Calculations on CdZn4S5 (P3m1) (-2% biaxial strain in the (0001) plane) with r2SCAN yield a mean electron mass of 0.25 electron masses.
Calculations on ordered Ba<sub>0.8</sub>Ca<sub>0.2</sub>O (I4/mmm) with WC yield a mean electron mass of 0.50 electron masses.